Simulation summary

Be2Ge2AsP3 [C2, no. 5], temperature: 300, carriers: holes, doping: 19
functional: r2SCAN's bands with HSE06's correction to the gap (with spin-orbit coupling)
calculated band gap with spin-orbit coupling: 1.42 eV

breithauptite (NiSb) [P63/mmc, no. 194]
functional: revTPSS
bulk modulus: 127 GPa

O'3-NaNiO2 [C2/m, no. 12], gap: G0W0, wavelength: 248, period: 100, width: 30, height: 150
functional: r2SCAN+U with the gap of VASP's G0W0 from r2SCAN, with independent particles
film's refractive index n at 248 nm: 1.69
film's extinction coefficient k at 248 nm: 1.23

Zr6CoAl2 [P-62m, no. 189]
functional: r2SCAN meta-GGA
remark: the magnetic order is undecided
largest atomic moment: 0.11 μB
magnetisation: 0.08 T
size of the spin polarisation at Fermi level: 12 %
lead of parallel spins over the best other order: 3 meV per magnetic atom

RbGd2CuSe4 [Cmcm, no. 63]
functional: r2SCAN meta-GGA
net magnetic moment: 0.0 μB/atom

SrV4O10 [P-1, no. 2]
functional: r2SCAN, at 300 K with vibrations
volume at 300 K with vibrations by r2SCAN: 12.88 Å³ per atom

ordered Ga0.5Al0.5Bi [R3m, no. 160]
functional: r2SCAN+rVV10
free path beyond which half of the heat is carried at 300 K by the Boltzmann equation in r2SCAN: 501.3 nm
share of the heat-carrying phonons' scattering that is by four-phonon collisions at 300 K by the Boltzmann equation in r2SCAN: 30.6 %

KBaBi2O6 [I-42m], (101) surface
functional: r2SCAN meta-GGA
surface energy: 0.9 J/m2

Si2Se [Cmcm, no. 63]
functional: Boltzmann equation in r2SCAN+D4
remark: without scattering by electrons
mean lattice thermal conductivity at 300 K by the Boltzmann equation in r2SCAN: 20.97 W/(m K)
lattice thermal conductivity in its worst direction at 300 K by the Boltzmann equation in r2SCAN: 1.69 W/(m K)
ratio of the lattice thermal conductivity in r2SCAN with dispersion forces at 300 K in the best direction to that in the worst: 20.0

Tb7Cu2Te2 [Imm2, no. 44], (011) face
functional: r2SCAN meta-GGA
surface energy: 0.8 J/m2

Co2Al2Si [P-3m1]
functional: r2SCAN meta-GGA
bulk modulus: 175 GPa

Nd3GaO6 [Cmc21]
functional: HSE06+D3
density: 6.84 g/cm³
energy above competing phases: -8 meV/atom

K2Ga3 [I4/mmm, no. 139]
functional: MPB, on r2SCAN+rVV10 with the gap of HSE06
remark: the shortest wavelength that was tried
shortest wavelength at which a waveguide's dispersion is anomalous: 1880 nm

NbSiAs [P4/nmm, no. 129]
functional: r2SCAN meta-GGA
phonon-limited resistivity at 300 K along the best direction: 37.25 μΩ cm

BaY2Si2O7F2 [P-1, no. 2]
functional: a photodiode's simulation (drift-diffusion, with HSE06's gap and AMSET on r2SCAN's bands)
remark: for evenly absorbed light, since the calculation absorbs none
photodiode bandwidth: 0.08 GHz
saturation current density: 22.0 A/cm²

Mg2CdS3 [Fdd2, no. 43]
functional: r2SCAN meta-GGA
remark: without LO-TO splitting
highest zone-center phonon frequency: 384 cm-1

ZnGaAsS [R3m, no. 160]
functional: r2SCAN meta-GGA
density: 4.72 g/cm³
energy above competing phases: 40 meV/atom
cohesive energy: 3.21 eV/atom

Mn2Ni5Ge [P4/mmm]
functional: r2SCAN, from the optical spectrum
plasma energy of the free electrons: 4.80 eV

CdAsP [C2], temperature: 300, mass of: As, mass: 165.7
functional: Boltzmann equation in r2SCAN+rVV10, with As's mass set to 165.7
share of the lattice thermal conductivity that is tunnelling between modes at 300 K by the Boltzmann equation in r2SCAN, with one element's mass changed: 1.00 %
share of the heat-carrying phonons' scattering that is by four-phonon collisions at 300 K by the Boltzmann equation in r2SCAN, with one element's mass changed: 9.0 %
free path beyond which half of the heat is carried at 300 K by the Boltzmann equation in r2SCAN, with one element's mass changed: 62.4 nm
lattice thermal conductivity along a at 300 K by the Boltzmann equation in r2SCAN, with one element's mass changed: 5.20 W/(m K)
lattice thermal conductivity along b at 300 K by the Boltzmann equation in r2SCAN, with one element's mass changed: 2.99 W/(m K)
lattice thermal conductivity along c at 300 K by the Boltzmann equation in r2SCAN, with one element's mass changed: 3.51 W/(m K)

RhGa2 [Fm-3m, no. 225]
functional: r2SCAN meta-GGA
calculated band gap: 0.0 eV

RuGa2 [Fddd, no. 70], (001) face
functional: r2SCAN meta-GGA
surface energy: 1.8 J/m2

Lu5Co2B6 [R-3m]
functional: r2SCAN meta-GGA
mean ε2 of the transitions between bands from 800 to 2500 nm: 16.6
mean absorption of a small sphere in water from 700 to 1350 nm: 3.78 μm² per μm³
mean absorption of a small sphere in water from 400 to 700 nm: 10.0 μm² per μm³

Ga2Te3 [Cc, no. 9]
functional: r2SCAN, harmonic
top of the phonon spectrum by r2SCAN: 240 cm⁻¹
lowest phonon among the waves that double the cell (negative if imaginary) by r2SCAN: 32 cm⁻¹
ratio of the lowest phonon gap's upper edge to its lower (1 if there is no gap) by r2SCAN: 1.1
harmonic heat capacity per volume at 298 K by r2SCAN: 1.243 MJ/(m³·K)

Sn3GeO5 [P21, no. 4]
functional: r2SCANh
static dielectric constant: 31

SrGa2O4 [P63, no. 173]
functional: r2SCANh
calculated band gap: 4.5 eV
experimental value: SrGa2O4 (phase not stated): optical gap 4.7 eV (optical absorption)

Cu3InTe4 [P-4m2, no. 115]
functional: r2SCAN+rVV10
formation energy: -0.2 eV/atom

ordered NiIn0.2Al0.8 [P4/mmm, no. 123]
functional: r2SCAN meta-GGA
net magnetic moment: 0.0 μB/atom

Ca2PbO4 [Pbam, no. 55]
functional: HSE06 hybrid DFT
calculated least direct gap: 3.02 eV

CsCl-type LaIn
functional: r2SCAN meta-GGA
product of λ and the phonons' mean square energy in r2SCAN, with any correction for spin-orbit coupling: 21 meV²
logarithmic mean energy of the phonons that couple in r2SCAN, with any correction for spin-orbit coupling: 6.1 meV

FePd4 [I4/m, no. 87]
functional: r2SCAN meta-GGA
calculated band gap: 0.0 eV

MgVO3 [Cmcm, no. 63], temperature: 300
functional: HSE06 hybrid DFT
remark: without scattering by spins
lattice thermal conductivity in its best direction at 300 K by the Boltzmann equation in HSE06: 16.76 W/(m K)
mean lattice thermal conductivity with one isotope of each element at 300 K by the Boltzmann equation in HSE06: 15.31 W/(m K)
lattice thermal conductivity along a at 300 K by the Boltzmann equation in HSE06: 16.09 W/(m K)
lattice thermal conductivity along b at 300 K by the Boltzmann equation in HSE06: 12.79 W/(m K)
lattice thermal conductivity along c at 300 K by the Boltzmann equation in HSE06: 16.76 W/(m K)

CdInAsS [P3m1, no. 156]
functional: r2SCAN+rVV10, Reuss's bound at 300 K
Reuss bulk modulus at 300 K by r2SCAN with dispersion forces: 59.2 GPa